First-principles data

When a neutral Se-site vacancy in trigonal SnWS2TeSe (P3m1, No. 156) (24-atom host supercell) is calculated with vdW-DF-cx, the near-Fermi-level density of states (DOS, window half-width ≈ 0.4 eV) is 0.286 states/eV per atom.
When orthorhombic BaGe5 (Imma, No. 74) is calculated with DFT (PBEsol), the near-Fermi-level density of states (DOS, window half-width ≈ 0.4 eV) is 0.283 states/eV per atom.
When a neutral Co-on-Si antisite (4-fold site) in rhombohedral CoNiSi4 (R-3m, No. 166) (24-atom host supercell) is calculated with rev-vdW-DF2, the near-Fermi-level density of states (DOS, window half-width ≈ 0.4 eV) is 0.394 states/eV per atom, the electron spin polarization in an energy window around EF is -11.03 %, the total magnetic moment per cell is 1.699 Bohr magnetons and the largest atomic spin magnetic moment is 1.169 Bohr magnetons.
We ran DFT (LDA) on O substituting for N (next to 6 Ti) in Zr2Ti3N5 (R-3m) (20% O) and found that its near-Fermi-level density of states (DOS, window half-width ≈ 0.4 eV) is 0.454 states/eV per atom.